Computed values

Within optB88-vdW, Sc4PdPt2Ga (R-3m) is found to have a DOS within ~0.2 eV of E_F of 0.612 states/eV per atom.